Calculated properties

compound & symmetry & system & theory & remark & binding energy (positive if they attract) [eV] \\
\hline
copper (Cu) & Fm$\bar{3}$m & substitutional Mo-Cl pair (both on Cu sites), separated by 2.44 Å, their lattice sites by 2.53 Å, 4 host atoms adjacent to both, 108-site supercell & RPBE on rescaled r2SCAN geometries & the same calculation in r2SCAN missed its lab check on indium's pairs in Cu and Ag & 0.073 \\